With rVV10, we obtain for Sn3STe5 (space group P3m1) a density ρ of 6.123 g/cm^3, an average distance from each atom to its closest neighbor of 3.035 angstrom, a unit cell dimension a of 4.352 angstrom, a c of 16.96 angstrom and a mean radius of the first coordination shell around the tin site of 3.047 angstrom.